DFT results

DD-PBE0 on HSE06 geometries run on HfO2 (hafnium oxide) (Pca21, No. 29), substitutional titanium impurity at the hafnium site complexed with interstitial oxygen, charge -1, spin 1/2, about C1 symmetry, nucleus: O with 2 Hf at 2.02 to 2.10 Å and 1 Ti at 2.14 Å, 4.0 Å from the atom with the most spin (remark: this charge is never the stable one; the electron may be partly the host's own) finished: isotropic hyperfine parameter a for ¹⁷O = -5.72 MHz, uniaxial hyperfine constant b of the oxygen-17 nucleus (A∥ = a + 2b) = -6.17 MHz, ¹⁷O quadrupole coupling constant = 2.50 MHz, Voronoi spin population of the atom = 0.034 electrons
PBEsol on HSE06 geometries run on monoclinic ZrO2 (P21/c), Ge on Zr's site next to Mg on Zr's site, charge -1, spin 1/2, about C1 symmetry, nucleus: O with 3 Zr at 2.12 to 2.16 Å and 1 O at 2.14 Å, 2.14 Å from the atom with the most spin (remark: this charge is never the stable one) finished: isotropic hyperfine parameter a for ¹⁷O = -50.3 MHz, uniaxial hyperfine constant b of the oxygen-17 nucleus (A∥ = a + 2b) = -63.3 MHz, ¹⁷O quadrupole coupling constant = -5.22 MHz, Voronoi spin population of the atom = 0.400 electrons
PBEsol on HSE06 geometries run on sapphire (alumina), substitutional carbon impurity at the oxygen site complexed with a substitutional lanthanum impurity at the aluminum site, charge +1, spin 1/2, about C1 symmetry, nucleus: O with 4 Al at 1.83 to 1.97 Å, 2.6 Å from the atom with the most spin (remark: this charge is never the stable one) finished: isotropic hyperfine parameter a for ¹⁷O = -20.6 MHz, uniaxial hyperfine constant b of the oxygen-17 nucleus (A∥ = a + 2b) = -7.35 MHz, ¹⁷O quadrupole coupling constant = 2.39 MHz, Voronoi spin population of the atom = 0.047 electrons